DFT results

| crystal | case | theory | remark | ground-state spin multiplicity |
|---|---|---|---|---|
| gaseous WBr5 | - | ωB97M-V//ωB97X-D3(BJ) | - | 2 |
| gaseous Mo(CO)2⁺ | cation of: dicarbonylmolybdenum | ωB97M-V//ωB97X-D3(BJ) | - | 6 |
| gaseous SiH(NHtBu)2⁺ | cation of: bis(tert-butylamido)hydridosilicon | ωB97M-V//ωB97X-D3(BJ) | - | 1 |
| gaseous Mo(CO)(NO) | name: carbonyl(nitrosyl)molybdenum | ωB97M-V//ωB97X-D3(BJ) | a ground state's spin is unsure | 2 |
| gaseous Co(MeCp)⁺ | cation of: (methylcyclopentadienyl)cobalt | ωB97M-V//ωB97X-D3(BJ) | - | 4 |
| gaseous PEt2⁺ | cation of: diethylphosphorus | ωB97M-V//ωB97X-D3(BJ) | - | 1 |
| gaseous CoI3 | name: cobalt triiodide | ωB97M-V//ωB97X-D3(BJ) | - | 5 |
| gaseous Rh(N2) | name: (dinitrogen)rhodium | ωB97M-V//ωB97X-D3(BJ) | - | 2 |
| gaseous Ge(NMe2)2 | - | ωB97M-V//PBE0-D3(BJ) | - | 1 |
| gaseous B(OMe) | name: methoxoboron | ωB97M-V//ωB97X-D3(BJ) | - | 1 |
| gaseous Ir(MeCp)(C2H4)⁺ | cation of: (ethylene)(methylcyclopentadienyl)iridium | ωB97M-V//ωB97X-D3(BJ) | - | 2 |
| gaseous MnBr(CO)2 | name: bromodicarbonylmanganese | ωB97M-V//ωB97X-D3(BJ) | - | 5 |
| gaseous PS⁻ | anion of: phosphorus monosulfide | ωB97M-V//ωB97X-D3(BJ) | - | 3 |
| gaseous Si(NMe2)(OMe)2⁺ | cation of: (dimethylamido)dimethoxosilicon | ωB97M-V//ωB97X-D3(BJ) | - | 1 |
| gaseous RhCp2⁻ | anion of: bis(cyclopentadienyl)rhodium | ωB97M-V//ωB97X-D3(BJ) | - | 3 |
| gaseous Co(NH2)(chd)⁺ | cation of: amido(1,3-cyclohexadiene)cobalt | ωB97M-V//ωB97X-D3(BJ) | a ground state's spin is unsure | 4 |
| gaseous IrO⁻ | anion of: iridium monoxide | ωB97M-V//ωB97X-D3(BJ) | - | 3 |
| gaseous Ru(acac)3 | acac: acetylacetonate | ωB97M-V//PBE0-D3(BJ) | - | 2 |
| gaseous Ru(CO)3(PF3)⁺ | cation of: tricarbonyl(trifluorophosphine)ruthenium | ωB97M-V//ωB97X-D3(BJ) | - | 2 |
| gaseous MoOBr⁺ | cation of: bromooxomolybdenum | ωB97M-V//ωB97X-D3(BJ) | - | 3 |
| gaseous Rh(C5Me5) | name: (pentamethylcyclopentadienyl)rhodium | ωB97M-V//ωB97X-D3(BJ) | - | 3 |
| gaseous PbS | name: lead monosulfide | ωB97M-V//ωB97X-D3(BJ) | - | 1 |
| gaseous FeI | - | ωB97M-V//PBE0-D3(BJ) | a ground state's spin is unsure | 4 |
| gaseous Si(CF3)F | name: fluoro(trifluoromethyl)silicon | ωB97M-V//ωB97X-D3(BJ) | - | 1 |